r2SCAN meta-GGA run on CaLa2YRh (space group P4/mmm) finished: 3d-projected local density of states at the Fermi level per eV per calcium atom = 0.72, 5d-projected local density of states at the Fermi level per eV per lanthanum atom = 1.64, 4f-projected local density of states at the Fermi level per eV per lanthanum atom = 0.15, 4d-projected local density of states at the Fermi level per eV per yttrium atom = 1.31, 4d-projected local density of states at the Fermi level per eV per rhodium atom = 0.18
r2SCAN meta-GGA run on Au3Sn5Sb (space group P2/m) finished: 5d orbital population per Au atom (occupied states) = 9.5, occupied Au 5d band centre relative to EF = -5.38 eV, 5s orbital population per Sn atom (occupied states) = 1.6, occupied Sn 5s band centre relative to EF = -7.06 eV, 5p orbital population per Sn atom (occupied states) = 2.5, occupied Sn 5p band centre relative to EF = -2.98 eV